* 2H-MoS2 [P63/mmc], Cl on S's site next to Se on S's site, 2H polytype, at the measured lattice, charge +1, atom: Se with 3 Mo at 2.52 Å and 6 S at 3.18 Å, part of the defect: HSE06 ΔSCF on r2SCAN geometries (remark: such values missed their lab check, which had only other elements) Se 3d XPS chemical shift vs. Se on the S site (q = 0) 0.48 eV
* zinc-blende gallium(III) arsenide, Cu$_{\mathrm{Ga}}$-Se$_{\mathrm{As}}$ complex, charge -1, atom: Se with 1 Cu at 2.46 Å and 3 Ga at 2.50 Å, part of the defect: r2SCAN ΔSCF (remark: such values missed their lab check, which had only other elements; one k-point can split like atoms by about 0.3 eV) Se 3d XPS chemical shift vs. Se on the As site (q = +1) -0.70 eV, initial-state term of ΔE$_B$(Se 3d) (reference: Se on the As site, defect charge +1) -0.75 eV, final-state contribution to the Se 3d core-level shift relative to Se on the As site in charge state +1 0.05 eV